DFT results

* PbSiS2Se2 (C2): PET-OMat-S (machine-learned potential) heat of formation -0.29 eV/atom
* Fr2CsK3I6 (C2/m): PET-MAD-S 1.6+D3(BJ) (machine-learned potential) heat of formation -1.90 eV/atom
* Sr3Mg2CoO6 (C2): DFT-PBEsol heat of formation -2.33 eV/atom
* Ti3Te (Pm-3m): MACE-MPA-0 (machine-learned potential) heat of formation -0.29 eV/atom
* TiWSe2Te2 (P3m1): SCAN+rVV10 heat of formation -0.56 eV/atom
* K3HF2 (Immm): SevenNet-0 (machine-learned potential) heat of formation -1.86 eV/atom
* Ca4SbTe2Cl (I4/mmm): DFT-HSE06 heat of formation -1.74 eV/atom
* Cd4SeO3 (P-43m): LAK heat of formation -1.13 eV/atom
* ordered MgS0.2Se0.8 (Immm): DFT-r2SCAN heat of formation -1.50 eV/atom
* Cs2CdZrO4 (I-4): DFT-HSE06 heat of formation -2.09 eV/atom
* SrHgF4 (P4/mmm): DFT-r2SCAN heat of formation -2.93 eV/atom
* VPd (P4/mmm): DFT-HSE06 heat of formation -0.23 eV/atom